Task: estimate the r2SCAN+rVV10 result for Li/Nb co-substituted wurtzite GaN with cation-site fractions of 16.7% Li and 16.7% Nb (fully relaxed, one Ga32Li8Nb8N48 SQS, uniform switching through the layered hexagonal (P6_3/mmc) structure) (remark: not checked against measurements; a structure has almost no gap, so the k-mesh may be too coarse).
Answer: activation barrier for ferroelectric switching 174.1 meV per formula unit and energy difference between the reversed and initial states at fixed dopant positions -6.7 meV per formula unit

Q: What does DD-PBE0 on HSE06 geometries give for substitutional cobalt on the lanthanum site (Co_La) in hexagonal La2O3 (charge +2, spin 3, about Cs symmetry, nucleus: Co with 4 O at 1.79 to 1.84 Å, part of the defect and with the most spin) (remark: a lower, rearranged state exists)?
A: The spin density integrated over the atom's Voronoi cell is 3.222 electrons.

Task: estimate the DFT-r2SCAN result for interstitial Mn in alpha-Al2O3 (space group R-3c) (charge +3, 2 unpaired electrons).
Answer: smallest eigenvalue of the on-site force-constant matrix of Mn 38.0 eV/Å², on-site IFC of Mn (intermediate axis) 38.0 eV/Å² and on-site IFC of Mn (stiffest axis) 42.0 eV/Å²

Q: What does r2SCAN with semicore states give for an O atom (bonded to 2 In and 1 Ga at 1.79 to 2.43 Å) in non-crystalline In-Ga oxide of metal composition In:Ga = 2:1 (defect-free, melt-quenched sample 3) (remark: such values missed their lab check; a learned potential made the glass)?
A: The C_Q(¹⁷O) is 5.49 MHz.

Q: What does ωB97M-V/SMD//B3LYP-D4 give for Hf–O bond cleavage in HfF3-OHf(OH)3 (a cluster model of HfO2) by HF together with H3O⁺ in aqueous solution (pathway with the new ligand coordinating to the metal first, 3 additional explicit waters, preformed etchant complex at 1 mol/L) (remark: this method missed its lab check; the metal has fewer neighbors than in many solids, so may react far more easily than its film; the metal may hold too few waters; ωB97M-V's barriers on metals are below measured ones; forms with a further bridge, which can be much lower, were left out)?
A: The activation free energy at 25 °C (largest rise from the reactants or any earlier minimum) is 44.3 kJ/mol and the log₁₀(k_TST/s⁻¹) per bond (25 °C, [preassociated etchant] = 1 M) is 5.0.

Q: What does DFT-r2SCAN give for gallium at the Σ9 (221)[1-10] symmetric tilt grain boundary in fcc copper (solute swapped for a Cu atom 1.6 Å from the plane of the boundary, one per 0.77 nm² of boundary area) (remark: this method missed its lab check)?
A: The energy of the segregated solute minus that of the solute on a substitutional site in bulk Cu is -0.08 eV.

Task: estimate the LAK on r2SCAN geometries result for an O atom (bonded to 1 In, 1 Ga and 1 Zn at 1.83 to 2.12 Å) in amorphous In-Ga-Zn oxide (In:Ga:Zn = 3:2:1) (defect-free, quenched sample 4) (remark: such values missed their lab check; a learned potential made the glass).
Answer: C_Q(¹⁷O) 5.56 MHz

Task: estimate the DFT-r2SCAN result for an O atom (bonded to 1 In and 3 Zn; 3.40 Å from the defect) at interstitial H (charge -1; as a hydroxyl; nearest metals Zn at 2.2 Å, Zn at 2.5 Å, Zn at 2.6 Å, In at 2.8 Å and In at 2.9 Å) in non-crystalline In-Zn oxide of metal composition In:Zn = 1:2 (remark: such values missed their lab check; a learned potential made the glass; it may ionize in a larger cell; metals trap two of the electrons, and in HSE06 such forms are almost never as stable as charge +1).
Answer: C_Q(¹⁷O) 1.80 MHz and quadrupole asymmetry parameter η 0.87

Task: estimate the r2SCAN+rVV10 result for a P4mm PbZr0.5Ti0.5O3(001) slab between two SrO-terminated SrVO3(001) electrodes held at the same potential (17 cation planes thick, ending in (Zr,Ti)O2, ordered alloy, cubic perovskite SrVO3 strained to fit the film, abrupt single-domain model, at the interface that the polarization points away from) (remark: not checked against measurements).
Answer: number of contacts per unit area between film O and electrode Sr atoms 25.2 per nm², shortest O(film)–Sr(electrode) distance 2.60 Å, average O(film)–Sr(electrode) contact distance 2.60 Å, number of contacts per unit area between film Zr and electrode Sr atoms 12.6 per nm², shortest Zr(film)–Sr(electrode) distance 3.45 Å and average Zr(film)–Sr(electrode) contact distance 3.45 Å

Q: What does RPBE give for Hf at the coincidence interface of Rh(111) with Ti-terminated TiN(111) (one solute atom per 1.00 nm², matched at 16:13 surface cells, rotated by 13.9°, TiN strained by -0.4% and -0.4%) (remark: the same calculation in r2SCAN missed its lab check; an idealized interface, with no sites tried inside the TiN; the conductor would break within itself first)?
A: The Δ(2γ_int) per solute atom in the Rice-Wang model, solute on the Rh fracture surface (negative = embrittling) is -0.27 eV.

Task: estimate the harmonic transition-state theory on rev-vdW-DF2 result for the reaction AlH3(N(CH3)3)* → AlH2(N(CH3)3)* + H* on Al-terminated Al3Ti(110) precovered with 3.6 N(CH3)2 per nm² (supercell area of 1.4 nm²) (remark: this method missed its lab check on clean surfaces' barriers; an adsorbed state may be short-lived; it may split as it lands; the layer rearranges into a higher form than its reference, and a lower one may exist; may be too fast, as any rise to the separated fragments isn't counted).
Answer: log10(kf/s⁻¹) at 200 °C 8.0, log10(kf/s⁻¹) at 300 °C 8.6 and log10(kf/s⁻¹) at 400 °C 9.0

Task: estimate the spin-polarized r2SCAN+rVV10 on geometries relaxed without spin result for an orthorhombic (Pca2_1) Hf0.5Zr0.5O2(001) ferroelectric capacitor with Ti-terminated TiN(111) electrodes at zero bias (8 cation planes thick, ordered alloy, rock-salt TiN strained to fit the film, abrupt single-domain model, polarization counted from cubic fluorite, with 1 O added for each outermost cation at its top interface, at the bottom electrode) (remark: the same calculation in r2SCAN+rVV10 missed its lab check; a band edge is near the Fermi level in r2SCAN+rVV10, so carriers may spill into the film; electrons in the film probably pin an interface's barrier; includes any change in the interface's bonding).
Answer: ΔφBn on switching P from pointing toward the electrode to pointing away from it 0.44 eV

Task: estimate the HSE06 ΔSCF on r2SCAN+rVV10 geometries result for a Cl atom (in Cl3Hf; bonded to Hf; Cl-Hf 2.35 Å) of reacted HfCl4 (split into Cl3Hf (on Hf and O) and Cl (on Hf)) on bare a-HfO2 (surface coverage 0.84 nm⁻²) (remark: not checked against measurements; one small patch, and a learned potential made the glass; other products may be lower).
Answer: chemical shift ΔEb of the chlorine 2p3/2 binding energy relative to chlorine bonded to hafnium in HfCl4 vapour -2.37 eV

Q: What does ωB97X-D3(BJ) give for the transition state of the gas-phase protolysis Ga(CH3)3 + (CH3)2NNH2 → Ga(CH3N(CH3)NH)(CH3)2 + CH4 (singlet path)?
A: The length of the breaking Ga–C bond is 2.25 Å, the Mayer bond index of the breaking Ga···C bond is 0.52, the length of the breaking H–N bond is 1.33 Å, the Mayer bond index of the breaking H···N bond is 0.37, the distance between the Ga and N atoms of the bond being made is 2.01 Å and the Mayer bond order of the forming Ga-N bond is 0.60.

Task: estimate the rev-vdW-DF2 result for AlH3(N(CH3)3) adsorbed on Al/Ir-terminated IrAl(110) precovered with 6.8 Cl per nm² (1.02 nm² cell) (remark: this method missed its lab check on clean surfaces; it may split as it lands).
Answer: surface binding energy of the adsorbate, Eb (negative if bound) -3.24 eV and change in adsorption energy relative to the clean surface (positive = weaker binding) 0.42 eV

Task: estimate the DFT-r2SCAN result for sulfur diffusion along the Σ5 (310)[001] symmetric tilt grain boundary in fcc gold (remark: this method missed its lab check).
Answer: relative energy of substitutional S, referenced to the most stable S state there 0.00 eV, energy of substitutional S paired with an Au-site vacancy, relative to the lowest-energy S state there 0.08 eV and energy difference between the S interstitial or interstitialcy and the most stable state of S there 0.45 eV

Q: What does DFT (LDA) give for Pb-doped Sr4Ti3O10 (Ruddlesden-Popper phase, 4 Sr replaced per 2 formula units) (minimum-energy configuration among those examined, symmetry P1, at zero applied stress) (remark: not checked against measurements)?
A: The calculated band-gap energy is 1.7 eV.

Q: What does HSE06 (partly with r2SCAN force constants) + T-matrix and Boltzmann transport give for Mn on Si's site in 3C-SiC (space group F-43m) (neutral, 3 unpaired electrons, 1e20 defects/cm³) (remark: the same calculation in r2SCAN missed its lab check; leaves out scattering by the defect's spin or reorientation; rough, as its electronic state depends on the k-points; rough, as a distortion around the defect is nearly unstable)?
A: The avg. phonon-defect scattering rate (ΔM only, f = 2 THz) is 0.065 ns⁻¹, the avg. phonon-defect scattering rate (ΔM only, f = 3 THz) is 0.39 ns⁻¹, the avg. phonon-defect scattering rate (ΔM only, f = 4 THz) is 1.6 ns⁻¹, the avg. phonon-defect scattering rate (ΔM only, f = 6 THz) is 19 ns⁻¹, the avg. phonon-defect scattering rate (ΔM only, f = 8 THz) is 92 ns⁻¹ and the avg. phonon-defect scattering rate (ΔM only, f = 12 THz) is 40 ns⁻¹.

Task: estimate the LAK on r2SCAN geometries result for an O atom (bonded to 4 Zn; 3.50 Å from the defect) at an O vacancy (charge 0; the missing O was bonded to 4 Zn; nearest metals Zn at 1.7 Å, Zn at 1.7 Å, Zn at 1.8 Å, Zn at 2.4 Å and Zn at 3.2 Å) in amorphous In-Zn oxide (In:Zn = 1:5) (remark: such values missed their lab check; a learned potential made the glass).
Answer: C_Q(¹⁷O) -2.03 MHz

Task: estimate the harmonic transition-state theory on optB88-vdW//rev-vdW-DF2 result for the reaction ScCp2Cl* → ScCpCl* + (Cp)* on Al/Sc-terminated Al3Sc(111) precovered with 10.3 H per nm² (2.03 nm² cell) (remark: the same calculation in rev-vdW-DF2 missed its lab check on clean surfaces' barriers; any barrier to entering the layer is left out; DFT didn't follow the whole path; may be too fast, as any rise to the separated fragments isn't counted).
Answer: log10 of the unblocked reaction probability per gas-surface encounter at 300 °C (no blocking by the layer) -2.3

Q: What does ωB97M-V/C-PCM//B3LYP-D4 give for the aqueous oxidation of the Si-Si bond of SiH2(NH2)-SiH3 (a cluster model of silicon-rich nitride) by peracetic acid (stepwise oxidation mechanism, 3 additional explicit waters, etchant concentration 1 mol/L) (remark: this method missed its lab check; the change with temperature is unreliable; probably overstates the barrier, as another protonated group would leave first)?
A: The log10(k_Eyring/s⁻¹) per bond at 80 °C with 1 mol/L etchant is 6.1.

Q: What does rev-vdW-DF2 give for CH(ads) on Si-terminated t-WSi2(112) with preadsorbed Si (14.5 nm⁻²) (supercell area of 1.24 nm²) (remark: this method missed its lab check on clean surfaces; the search may have missed a lower arrangement of the layer)?
A: The ΔE_form (ref. CH4(g) and H2(g)) is 0.45 eV.

Task: estimate the HSE06 + a hydrogenic model with r2SCAN's band mass result for C on P's site in InAl3P4 (space group P-43m) (an ordered alloy) (remark: the host's gap may be too narrow; not checked against measurements).
Answer: (0/1-) defect level above the top of the valence band 0.14 eV and (0/1-) defect level below the bottom of the conduction band 2.26 eV

Task: estimate the HSE06 on r2SCAN+rVV10 geometries result for polar orthorhombic (Pca21) Hf0.5Zr0.5O2 with Y on 12.5% of the cation sites and compensating vacancies on 3.12% of the O sites ((001) film at 0% biaxial strain, one quasi-random Hf14Zr14Y4O62 cell, lowest unconstrained path found for polarization reversal in 32 formula units).
Answer: calculated band-gap energy (at the transition state) 5.1 eV